At the r²SCAN level, Sc₄Co₂Ag in R-3m, No. 166 (remark: metallic, and in good metals electrons carry most of the heat) shows a bulk over shear modulus of 2.37, a longitudinal sound speed of 4.79 km/s, a transverse sound speed of 2.49 km/s, a mean sound speed of 2.79 km/s, a Debye temperature of 314 K and a minimum lattice thermal conductivity of 0.78 W/(m K).
According to r²SCAN, Hf₆PdSn in Pm-3, No. 200 (remark: metallic, and in good metals electrons carry most of the heat) has a bulk over shear modulus of 2.28, a longitudinal sound speed of 3.79 km/s, a transverse sound speed of 1.99 km/s, a mean sound speed of 2.23 km/s, a Debye temperature of 242 K and a minimum lattice thermal conductivity of 0.57 W/(m K).
According to r²SCAN, Ba₄B₂ON₄ in Cmce, No. 64 has a bulk over shear modulus of 3.22, a longitudinal sound speed of 4.05 km/s, a transverse sound speed of 1.90 km/s, a mean sound speed of 2.14 km/s, a Debye temperature of 238 K and a minimum lattice thermal conductivity of 0.61 W/(m K).
According to r2SCAN+U, Mg₇NiO₈ in P4/mmm, No. 123 has a bulk over shear modulus of 1.30, a longitudinal sound speed of 9.32 km/s, a transverse sound speed of 5.75 km/s, a mean sound speed of 6.34 km/s, a Debye temperature of 898 K and a minimum lattice thermal conductivity of 2.6 W/(m K).
According to r²SCAN, Zr₃GeN₂ in P6₃/mmc, No. 194 (remark: metallic, and in good metals electrons carry most of the heat) has a bulk over shear modulus of 1.89, a longitudinal sound speed of 6.79 km/s, a transverse sound speed of 3.78 km/s, a mean sound speed of 4.21 km/s, a Debye temperature of 514 K and a minimum lattice thermal conductivity of 1.3 W/(m K).
According to r2SCAN+rVV10, MnGeS₃ in P2₁/c, No. 14 has a bulk over shear modulus of 1.71, a longitudinal sound speed of 3.40 km/s, a transverse sound speed of 1.95 km/s, a mean sound speed of 2.16 km/s, a Debye temperature of 224 K and a minimum lattice thermal conductivity of 0.49 W/(m K).
At the r²SCAN level, Nb₄CrSi₃ in I4/mcm, No. 140 (remark: metallic, and in good metals electrons carry most of the heat) shows a bulk over shear modulus of 1.65, a longitudinal sound speed of 7.02 km/s, a transverse sound speed of 4.06 km/s, a mean sound speed of 4.51 km/s, a Debye temperature of 540 K and a minimum lattice thermal conductivity of 1.4 W/(m K).
At the r²SCAN level, Ni₅PtAl₆ in Cmmm, No. 65 (remark: metallic, and in good metals electrons carry most of the heat) shows a bulk over shear modulus of 2.39, a longitudinal sound speed of 6.19 km/s, a transverse sound speed of 3.21 km/s, a mean sound speed of 3.59 km/s, a Debye temperature of 464 K and a minimum lattice thermal conductivity of 1.3 W/(m K).